DFT results

Task: estimate the revPBE0 result for substitutional Bi on the Te site (site 2 of 5) in AlGa3SeTe5 in Cm (1 out of 15).
Answer: calculated HOMO-LUMO gap 0.000 eV

Q: What does TM give for gold thallium sulfide (AuTlS2) in P4/mbm?
A: The calculated HOMO-LUMO gap is 0.045 eV.

Task: estimate the r²SCAN+D3(BJ) result for Cd substituting for Ga (site 3 of 7) in InGa7Te3Se5 in P3m1 (1 in 21).
Answer: calculated HOMO-LUMO gap 0.000 eV

Task: estimate the r²SCAN+D3(BJ) result for substitutional Sb on the Te site (next to 1 Ga and 2 In) in Ga7InTe2Se6 in P1 (1 out of 4).
Answer: calculated HOMO-LUMO gap 0.000 eV

Task: estimate the LDA result for a neutral Ne interstitial defect in platinum selenide (PtSe) in P42/m (32-atom supercell).
Answer: calculated HOMO-LUMO gap 0.046 eV

Q: What does r2SCAN give for Pt substituting for Ag (site 1 of 2) in Ag2HgGeTe4 in I-4 (1 in 8)?
A: The calculated HOMO-LUMO gap is 0.000 eV.

Q: What does HSEsol give for substitutional Mn on the Ag site in silver indium selenide (AgInSe2) in R-3m (with 14.3% manganese) (remark: doubtful: the moment doesn't fit the electron count, so bands are partly filled on this k-mesh)?
A: The calculated HOMO-LUMO gap is 0.000 eV, the net spin magnetic moment per cell is 5 μB and the largest local spin magnetic moment μ_spin is 4.625 μB.

Q: What does HISS give for stannite-type SnCdCu2Se4?
A: The calculated HOMO-LUMO gap is 1.001 eV.

Q: What does M06-SX give for Ta substituting for Mo (site 2 of 3) in WMo3S2Se6 in Pm (1 in 6)?
A: The calculated HOMO-LUMO gap is 0.000 eV.

Task: estimate the HSE06 result for a neutral Al vacancy in intermetallic Nb2CuAl3 in R-3m (24-atom supercell).
Answer: calculated HOMO-LUMO gap 0.000 eV

Task: estimate the r²SCAN+D3(BJ)-ATM result for Ge substituting for Al in AgCuAl2Te4 in I-42m (1 in 8).
Answer: calculated HOMO-LUMO gap 0.000 eV

Task: estimate the HISS result for a neutral Si interstitial in Ge7Si7C2 in Cm (32-atom cell).
Answer: calculated HOMO-LUMO gap 0.148 eV

Task: estimate the PBEsol result for a neutral Se vacancy (next to 1 Ag and 3 Cd) in silver cadmium gallium selenide (AgCd2GaSe4) in Cm (32-atom supercell).
Answer: calculated HOMO-LUMO gap 0.023 eV

Task: estimate the SOGGA result for In substituting for Sn (next to 3 Se and 3 Te) in Pb4Sn2SeTe5 in P3m1 (1 in 6) (remark: doubtful: the moment doesn't fit the electron count, so bands are partly filled on this k-mesh).
Answer: calculated HOMO-LUMO gap 0.000 eV

Task: estimate the PBEsol result for substitutional Cr on the Cu site in anti-ReO3 Cu3N (with 2.08% chromium) (remark: doubtful: the moment doesn't fit the electron count, so bands are partly filled on this k-mesh).
Answer: calculated HOMO-LUMO gap 0.000 eV

Task: estimate the r2SCAN result for substitutional B on the S site in a sheet of CoTeS (1 out of 12).
Answer: calculated HOMO-LUMO gap 0.000 eV